Within r2SCAN with spin–orbit coupling, AgInTeSe in I212121 (remark: The undoped crystal's own electrons and holes change the coefficient by 10 μV/K or more up to 10¹⁸ per cm³ at 600 K and up to 10¹⁹ at 900 K, and the second set's often at heavier doping and lower temperature too. Those values, of which some even have their sign reversed, hang on the gap, and on giving electrons and holes the same relaxation time. r2SCAN usually makes a gap too narrow. HSE06 gives these bands a gap of 0.81 eV) is found to have an undoped electrical conductivity over relaxation time along the a axis at 300 K of 0.00078 ×10¹⁸ per Ω m s, an undoped electrical conductivity over relaxation time along the a axis at 600 K of 0.084 ×10¹⁸ per Ω m s, an undoped electrical conductivity over relaxation time along the a axis at 900 K of 0.49 ×10¹⁸ per Ω m s, a conductivity-to-relaxation-time ratio (undoped, b direction, 300 K) of 0.00066 ×10¹⁸ per Ω m s, a conductivity-to-relaxation-time ratio (undoped, b direction, 600 K) of 0.073 ×10¹⁸ per Ω m s and a conductivity-to-relaxation-time ratio (undoped, b direction, 900 K) of 0.43 ×10¹⁸ per Ω m s.
TeSe2 in C2 was studied in r2SCAN+rVV10, where its average on-site harmonic force constant for tellurium equals 91 N/m and its average on-site harmonic force constant for selenium equals 88 N/m.
Within r2SCAN with spin–orbit coupling, electrons in NiLiH3 in Pm-3m (remark: The undoped crystal's own electrons and holes change the coefficient by 10 μV/K or more up to 10²¹ per cm³ at 300 K, up to 10²¹ at 600 K and up to 10²¹ at 900 K, and the second set's often at heavier doping and lower temperature too. Those values hang on the overlap, and on giving electrons and holes the same relaxation time. r2SCAN can close a real gap. HSE06 gives these bands no gap) is found to have a largest ratio of power factor to scattering time at 300 K of 0.52 ×10¹⁰ W/(m K² s), a largest ratio of power factor to scattering time at 600 K of 1.1 ×10¹⁰ W/(m K² s) and a largest ratio of power factor to scattering time at 900 K of 2.3 ×10¹⁰ W/(m K² s).
SrGeO4H2 in I-42d was studied in r2SCAN meta-GGA, where its O–H nearest-neighbor distance equals 1.21 Å, its Ge–O nearest-neighbor distance equals 1.76 Å and its Sr–O nearest-neighbor distance equals 2.57 Å.